Sc4PSe2S [P2/m] by DFT-r2SCAN → unit-cell edge length a 6.535 angstrom, b 3.772 angstrom, cell length c 6.641 angstrom
ZrTi₂N₃ [P3̄m1], substitutional C on the N site (site 4 of 4), substituted fraction x = 1/24 by DFT-r2SCAN → unit-cell edge length a 3.087 angstrom, cell length c 15.10 angstrom, average distance from the impurity site to the 6 nearest atoms 2.244 angstrom, relative change in volume per atom 0.406 %
CrPd₅P [P4/mmm], substitutional As on the P site, substituted fraction x = 1/4 by DFT-PBEsol → unit-cell edge length a 3.888 angstrom, cell length c 6.768 angstrom, average distance from the impurity site to the 8 nearest atoms 2.450 angstrom, relative change in volume per atom 1.129 %
PtAu₃, slab model of the (112̄0) surface, t_film ≈ 7 Å, surface ∥ parent {110}_cubic by DFT-PBEsol → unit-cell edge length a 4.908 angstrom, b 9.601 angstrom, average distance from each atom to its closest neighbor 2.736 angstrom, geometric thickness (center to center of the outermost atoms) 5.663 angstrom
Pd₃In [Pm3̄m], substitutional Au on the In site, substituted fraction x = 1/8 by DFT-r2SCAN → unit-cell edge length a 4.000 angstrom, average distance from the impurity site to the 12 nearest atoms 2.830 angstrom, relative change in volume per atom -0.379 %
KTlO₂ [R3̄m], substitutional Ga on the Tl site, substituted fraction x = 1/13 by DFT-r2SCAN → unit-cell edge length a 3.418 angstrom, cell length c 18.30 angstrom, average distance from the impurity site to the 6 nearest atoms 2.087 angstrom, relative change in volume per atom -1.817 %
Cu₂Al₂Se₃Te [C2], substitutional Br on the Se site (site 2 of 2), substituted fraction x = 1/12 by DFT-r2SCAN → unit-cell edge length a 12.68 angstrom, b 5.775 angstrom, cell length c 5.691 angstrom, average distance from the impurity site to the 4 nearest atoms 2.706 angstrom, relative change in volume per atom 1.655 %
YPt₂Si [Pnma] by DFT-r2SCAN → unit-cell edge length a 7.315 angstrom, b 6.924 angstrom, cell length c 5.509 angstrom
Ga2Te5 [I4/m], In substituting for Ga, 1 in 8 by DFT-r2SCAN → unit-cell edge length a 8.168 angstrom, cell length c 6.984 angstrom, average distance from the impurity site to the 4 nearest atoms 2.808 angstrom, relative change in volume per atom 1.350 %
Ru₂RhCo₂Al₅ [P1], substitutional Ni on the Co site (14-fold site), substituted fraction x = 1/6 by DFT-r2SCAN → unit-cell edge length a 2.955 angstrom, b 6.505 angstrom, cell length c 6.526 angstrom, average distance from the impurity site to the 14 nearest atoms 2.695 angstrom, relative change in volume per atom 0.213 %
Hf₂NbS₃Te₃ [P3m1], substitutional Bi on the Nb site, substituted fraction x = 1/4 by r2SCAN+D3(BJ) → unit-cell edge length a 3.758 angstrom, cell length c 19.05 angstrom, average distance from the impurity site to the 3 nearest atoms 2.696 angstrom, relative change in volume per atom 3.314 %
YScCu₂O₂Se₂ [P4mm] by DFT-r2SCAN → unit-cell edge length a 3.777 angstrom, cell length c 8.738 angstrom
LaAuGa₂Al₄ [P4/mmm], substitutional Hg on the Au site, 25% Hg substitution by DFT-r2SCAN → unit-cell edge length a 4.408 angstrom, cell length c 8.084 angstrom, average distance from the impurity site to the 8 nearest atoms 2.684 angstrom, relative change in volume per atom 1.308 %
NpRh2Ge2 [I4/mmm], Si substituting for Ge, 10% Si by DFT-PBEsol → unit-cell edge length a 4.041 angstrom, cell length c 10.39 angstrom, average distance from the impurity site to the 5 nearest atoms 2.382 angstrom, relative change in volume per atom -0.672 %
Mg₁₄SiSb [P6̄m2], substitutional Li on the Mg site (next to 10 Mg and 2 Sb), 7.14% Li substitution by DFT-r2SCAN → unit-cell edge length a 6.205 angstrom, cell length c 10.25 angstrom, average distance from the impurity site to the 12 nearest atoms 3.135 angstrom, relative change in volume per atom -1.073 %
RbAuC₂ [P4/mmm] by DFT-r2SCAN → unit-cell edge length a 4.493 angstrom, cell length c 5.192 angstrom